DFT results

compound	space group	system	functional	result
rhombohedral Be$_3$CdS$_3$Se	R3m	-	r²SCAN	lowest ω$_{opt}$(Γ) (< 0 if imaginary) 48.11 cm^-1; phonon thermal conductivity perpendicular to the c-axis at 300 K 12.94 W m-1 K-1
cubic Nb$_4$Rh$_4$Sn$_3$Sb	P$\bar{4}$3m	on the lattice of Nb4Rh4Bi3Sb	r²SCAN	lowest ω$_{opt}$(Γ) (< 0 if imaginary) 60.66 cm^-1
Sr2NiO3	Immm	-	PET-OMat-S (machine-learned potential)	lowest ω$_{opt}$(Γ) (< 0 if imaginary) 114.3 cm^-1
cubic Sn$_4$O	Pm$\bar{3}$m	-	MACE-MPA-0 (machine-learned potential)	lowest ω$_{opt}$(Γ) (< 0 if imaginary) -157.5 cm^-1
Cs2RbMg3H9	R-3m	-2% uniaxial strain along [11-20]	r²SCAN	lowest ω$_{opt}$(Γ) (< 0 if imaginary) 57.30 cm^-1
tetragonal BaSr$_2$CaPd	P4/mmm	-	MACE-MPA-0 (machine-learned potential)	lowest ω$_{opt}$(Γ) (< 0 if imaginary) 25.34 cm^-1
Nb2Co	I4/mcm	+3% biaxial strain in the (110) plane, other dimensions held	r²SCAN	lowest ω$_{opt}$(Γ) (< 0 if imaginary) 114.8 cm^-1
tetragonal Y$_2$FeZnC	P4/mmm	+3.6% uniaxial strain along [110]	r²SCAN	lowest ω$_{opt}$(Γ) (< 0 if imaginary) 42.37 cm^-1
cubic HfMoV$_4$	F$\bar{4}$3m	-	HSE06	lowest ω$_{opt}$(Γ) (< 0 if imaginary) 166.8 cm^-1
ZnNi2Sb	Fm-3m	-	optB88-vdW	lowest ω$_{opt}$(Γ) (< 0 if imaginary) 105.2 cm^-1
monoclinic Cd$_3$HgTe$_4$	Pm	-	SevenNet-l3i5 (machine-learned potential)	lowest ω$_{opt}$(Γ) (< 0 if imaginary) 20.31 cm^-1
cubic NiCo$_3$	Pm$\bar{3}$m	-	r²SCAN	lowest ω$_{opt}$(Γ) (< 0 if imaginary) 188.3 cm^-1